{"compound": "Sn3As2P", "space_group": "C2/m", "method": "HISS", "remark": "doubtful: it includes the strain energy of another functional's geometry", "energy of mixing from SnP and SnAs in the C2/m structure [meV/atom]": 1.5}